DFT results

1. B20 CoSi [P213], Si on Co's site: DFT-PBEsol (remark: not checked against measurements) relaxation volume ΔV_rel 5.7 Å³, rate of change of formation energy with (001) in-plane biaxial tensile strain -104 meV/%, dE_f/dε (uniaxial stress ∥ [100], tensile ε > 0) -37 meV/%